At the DFT-r2SCAN level, the (112) surface of Ti2CuGa5 (space group P4/mmm) (remark: on (112), with the saddle 0.09 eV below the gas) shows a barrier to splitting gaseous H2 in r2SCAN of 0 eV. According to DFT-r2SCAN, K2SrSnO4(100) (space group I-4) (remark: on (100), with the saddle 0.09 eV below the gas) has a barrier to splitting gaseous H2 in r2SCAN of 0 eV. At the DFT-r2SCAN level, the (100) surface of La6SnTe7 (space group P21) (remark: on (100), with the saddle 0.06 eV below the gas) shows a barrier to splitting gaseous H2 in r2SCAN of 0 eV. According to DFT-r2SCAN, CaLa2SnO6(010) (space group P21/c) (remark: on (010), next to Ca, La and O) has a barrier to splitting gaseous H2 in r2SCAN of 0.1 eV, a barrier to splitting adsorbed H2 in r2SCAN of 0.23 eV, a transition-state energy for splitting H2 in r2SCAN of 0.10 eV and an energy of H2's fragments side by side in r2SCAN of -0.35 eV.